DFT results

amorphous indium gallium zinc oxide with an atomic ratio of In:Ga:Zn = 4:1:1, O atom (neighbours In at 2.17 Å (which has 6 O), In at 2.19 Å (6 O), In at 2.35 Å (6 O), In at 2.40 Å (5 O); 3.86 Å from the defect) at an O vacancy (charge 0; the missing O was bonded to 4 In; nearest metals In at 1.8 Å, In at 2.0 Å, In at 2.4 Å, In at 2.7 Å and In at 3.6 Å)
functional: r²SCAN with half a core hole
remark: such values missed their lab check; a learned potential made the glass; it may ionize in a larger cell
defect-induced shift of the same atom's O K-edge onset: -0.01 eV
O K-edge XANES centroid shift (same atom, with defect minus without): -0.31 eV

amorphous indium gallium zinc oxide with an atomic ratio of In:Ga:Zn = 2:1:2, O atom (neighbours Ga at 1.89 Å (which has 4 O), Zn at 1.97 Å (4 O), Zn at 2.01 Å (4 O), In at 2.25 Å (6 O); 3.89 Å from the defect) at an O vacancy (charge +2; the missing O was bonded to 1 In, 1 Ga and 1 Zn; nearest metals Zn at 2.7 Å, Zn at 2.7 Å, Ga at 2.8 Å, In at 3.1 Å and Ga at 3.6 Å)
functional: r²SCAN with a full core hole
remark: such values missed their lab check; a learned potential made the glass; includes a lasting rearrangement of the glass
defect-induced shift of the same atom's O K-edge onset: 1.02 eV
O K-edge XANES centroid shift (same atom, with defect minus without): 0.12 eV

amorphous InGaZnO4, O atom (of a hydroxyl; neighbours Ga at 1.88 Å (which has 4 O), In at 2.23 Å (6 O); H at 0.992 Å; 0.99 Å from the defect) at interstitial H (charge +1; as a hydroxyl; nearest metals Ga at 2.5 Å, Ga at 2.5 Å, In at 2.8 Å, In at 2.8 Å and Ga at 3.2 Å)
functional: r²SCAN with a full core hole
remark: such values missed their lab check; a learned potential made the glass; includes a lasting rearrangement of the glass
defect-induced shift of the same atom's O K-edge onset: 1.91 eV
O K-edge XANES centroid shift (same atom, with defect minus without): 1.19 eV

amorphous In-Ga-Zn oxide (In:Ga:Zn = 3:2:1), O atom (neighbours Ga at 1.91 Å (which has 5 O), In at 2.06 Å (6 O), In at 2.18 Å (6 O), In at 2.32 Å (6 O); 2.36 Å from the defect) at an O vacancy (charge +2; the missing O was bonded to 3 In and 1 Zn; nearest metals In at 2.3 Å, In at 2.3 Å, Zn at 2.5 Å, In at 2.5 Å and Ga at 3.4 Å)
functional: LAK with a full core hole on r²SCAN geometries
remark: such values missed their lab check; a learned potential made the glass; includes a lasting rearrangement of the glass
defect-induced shift of the same atom's O K-edge onset: -0.07 eV
O K-edge XANES centroid shift (same atom, with defect minus without): -0.21 eV

amorphous indium gallium zinc oxide with an atomic ratio of In:Ga:Zn = 2:3:1, O atom (of a hydroxyl; neighbours Ga at 1.89 Å (which has 4 O), Ga at 2.11 Å (5 O); H at 0.971 Å; 0.97 Å from the defect) at interstitial H (charge +1; as a hydroxyl; nearest metals Ga at 2.4 Å, Ga at 2.5 Å, Ga at 3.2 Å, Ga at 3.2 Å and In at 3.5 Å)
functional: r²SCAN with a full core hole
remark: such values missed their lab check; a learned potential made the glass; includes a lasting rearrangement of the glass
defect-induced shift of the same atom's O K-edge onset: 1.43 eV
O K-edge XANES centroid shift (same atom, with defect minus without): 0.70 eV

amorphous In-Zn mixed oxide with a molar In-to-Zn ratio of 1:3, O atom (neighbours Zn at 1.92 Å (which has 4 O), Zn at 1.93 Å (4 O), In at 2.06 Å (5 O), Zn at 2.32 Å (4 O); 3.52 Å from the defect) at an O vacancy (charge +2; the missing O was bonded to 2 In and 1 Zn; nearest metals In at 2.4 Å, In at 2.4 Å, Zn at 2.7 Å, Zn at 3.0 Å and Zn at 3.4 Å)
functional: r²SCAN with a full core hole
remark: such values missed their lab check; a learned potential made the glass
defect-induced shift of the same atom's O K-edge onset: -0.15 eV
O K-edge XANES centroid shift (same atom, with defect minus without): 0.03 eV

amorphous Ga-Zn mixed oxide with a molar Ga-to-Zn ratio of 1:2, O atom (of a hydroxyl; neighbours Zn at 1.97 Å (which has 4 O), Zn at 2.07 Å (4 O), Zn at 2.08 Å (4 O); H at 0.973 Å; 0.97 Å from the defect) at interstitial H (charge +1; as a hydroxyl; nearest metals Zn at 2.5 Å, Zn at 2.5 Å, Zn at 2.5 Å, Zn at 2.8 Å and Zn at 2.8 Å)
functional: r²SCAN with half a core hole
remark: such values missed their lab check; a learned potential made the glass
defect-induced shift of the same atom's O K-edge onset: 2.59 eV
O K-edge XANES centroid shift (same atom, with defect minus without): 1.24 eV

amorphous In-Ga-Zn oxide (In:Ga:Zn = 2:1:1), O atom (neighbours In at 2.08 Å (which has 5 O), In at 2.10 Å (4 O), In at 2.27 Å (4 O), In at 2.30 Å (5 O); 2.69 Å from the defect) at an O vacancy (charge 0; the missing O was bonded to 3 In and 1 Zn; nearest metals Zn at 1.5 Å, In at 2.1 Å, In at 2.1 Å, In at 2.6 Å and In at 3.5 Å)
functional: r²SCAN with half a core hole
remark: such values missed their lab check; a learned potential made the glass; it may ionize in a larger cell
defect-induced shift of the same atom's O K-edge onset: -0.33 eV
O K-edge XANES centroid shift (same atom, with defect minus without): -0.28 eV

amorphous In-Ga mixed oxide with a molar In-to-Ga ratio of 3:1, O atom (neighbours In at 2.17 Å (which has 5 O), In at 2.19 Å (5 O), In at 2.26 Å (4 O), In at 2.32 Å (5 O); 2.41 Å from the defect) at an O vacancy (charge 0; the missing O was bonded to 3 In; nearest metals In at 1.6 Å, In at 1.8 Å, In at 2.3 Å, Ga at 3.6 Å and In at 3.8 Å)
functional: r²SCAN with a full core hole
remark: such values missed their lab check; a learned potential made the glass
defect-induced shift of the same atom's O K-edge onset: -0.38 eV
O K-edge XANES centroid shift (same atom, with defect minus without): -0.14 eV

amorphous In-Zn mixed oxide with a molar In-to-Zn ratio of 2:1, O atom (of a hydroxyl; neighbours In at 2.21 Å (which has 6 O), In at 2.30 Å (5 O), In at 2.37 Å (6 O); H at 0.970 Å; 0.97 Å from the defect) at interstitial H (charge +1; as a hydroxyl; nearest metals In at 2.6 Å, In at 2.6 Å, In at 2.9 Å, In at 3.4 Å and In at 3.5 Å)
functional: r²SCAN with half a core hole
remark: such values missed their lab check; a learned potential made the glass
defect-induced shift of the same atom's O K-edge onset: 2.38 eV
O K-edge XANES centroid shift (same atom, with defect minus without): 1.45 eV

amorphous In-Ga oxide (In:Ga = 2:1), O atom (neighbours Ga at 1.85 Å (which has 4 O), In at 2.19 Å (5 O), In at 2.20 Å (6 O), In at 2.39 Å (6 O); 2.52 Å from the defect) at an O vacancy (charge +2; the missing O was bonded to 3 In; nearest metals In at 1.8 Å, In at 2.1 Å, In at 2.5 Å, In at 3.3 Å and Ga at 3.3 Å)
functional: LAK with a full core hole on r²SCAN geometries
remark: such values missed their lab check; a learned potential made the glass; includes a lasting rearrangement of the glass
defect-induced shift of the same atom's O K-edge onset: -0.05 eV
O K-edge XANES centroid shift (same atom, with defect minus without): -0.08 eV

amorphous In-Zn oxide (In:Zn = 1:5), O atom (of a hydroxyl; neighbours Zn at 1.93 Å (which has 4 O), Zn at 1.97 Å (4 O); H at 0.982 Å; 0.98 Å from the defect) at interstitial H (charge +1; as a hydroxyl; nearest metals Zn at 2.4 Å, Zn at 2.6 Å, Zn at 2.6 Å, Zn at 2.8 Å and Zn at 2.9 Å)
functional: LAK with a full core hole on r²SCAN geometries
remark: such values missed their lab check; a learned potential made the glass; includes a lasting rearrangement of the glass
defect-induced shift of the same atom's O K-edge onset: 1.57 eV
O K-edge XANES centroid shift (same atom, with defect minus without): 1.01 eV

amorphous Ga-Zn mixed oxide with a molar Ga-to-Zn ratio of 5:1, O atom (of a hydroxyl; neighbours Ga at 1.89 Å (which has 4 O), Ga at 1.90 Å (4 O); H at 0.991 Å; 0.99 Å from the defect) at interstitial H (charge +1; as a hydroxyl; nearest metals Ga at 2.4 Å, Ga at 2.5 Å, Ga at 2.7 Å, Ga at 3.1 Å and Ga at 3.4 Å)
functional: LAK with a full core hole on r²SCAN geometries
remark: such values missed their lab check; a learned potential made the glass; includes a lasting rearrangement of the glass
defect-induced shift of the same atom's O K-edge onset: 1.76 eV
O K-edge XANES centroid shift (same atom, with defect minus without): 0.88 eV

amorphous indium gallium zinc oxide with an atomic ratio of In:Ga:Zn = 1:1:2, O atom (neighbours Zn at 1.88 Å (which has 3 O), Zn at 1.99 Å (4 O), In at 2.25 Å (6 O), In at 2.53 Å (5 O); 2.4 Å from the defect) at an O vacancy (charge +2; the missing O was bonded to 1 Ga and 3 Zn; nearest metals Zn at 2.1 Å, Zn at 2.3 Å, Ga at 2.9 Å, Zn at 2.9 Å and Zn at 3.4 Å)
functional: LAK with a full core hole on r²SCAN geometries
remark: such values missed their lab check; a learned potential made the glass
defect-induced shift of the same atom's O K-edge onset: -0.13 eV
O K-edge XANES centroid shift (same atom, with defect minus without): -0.22 eV

amorphous Ga-Zn oxide (Ga:Zn = 1:5), O atom (of a hydroxyl; neighbours Ga at 1.90 Å (which has 4 O), Zn at 2.08 Å (4 O), Zn at 2.26 Å (5 O); H at 1.012 Å; 1.01 Å from the defect) at interstitial H (charge +1; as a hydroxyl; nearest metals Ga at 2.4 Å, Zn at 2.4 Å, Zn at 2.5 Å, Ga at 2.6 Å and Zn at 2.7 Å)
functional: r²SCAN with a full core hole
remark: such values missed their lab check; a learned potential made the glass
defect-induced shift of the same atom's O K-edge onset: 1.85 eV
O K-edge XANES centroid shift (same atom, with defect minus without): 1.04 eV

amorphous In-Ga mixed oxide with a molar In-to-Ga ratio of 1:1, O atom (of those within 4 Å) whose 1s level changes most at an O vacancy (charge +2)
functional: r²SCAN with a full core hole
remark: such values missed their lab check; a learned potential made the glass; some sites aren't minima in HSE06; some sites include a lasting rearrangement of the glass
average defect-induced shift in the oxygen K-edge absorption onset over the 10 sites with 2 In and 1 Ga bonded neighbours, each referenced to the same atom without the defect: -0.17 eV
average defect-induced shift in the oxygen K-edge absorption onset over the 3 sites with 2 In and 2 Ga bonded neighbours, each referenced to the same atom without the defect: 0.19 eV
averaged shift in the absorption threshold energy of the O K edge relative to the same atom without the defect, 3 sites bonded to 3 In: -0.39 eV
average defect-induced shift in the oxygen K-edge absorption onset over the 9 sites with 3 In and 1 Ga bonded neighbours, each referenced to the same atom without the defect: 0.13 eV
averaged shift in the absorption threshold energy of the O K edge relative to the same atom without the defect, 3 sites bonded to 4 In: 0.17 eV
average defect-induced shift in the oxygen K-edge absorption onset over the 9 sites with 1 In and 2 Ga bonded neighbours, each referenced to the same atom without the defect: -0.03 eV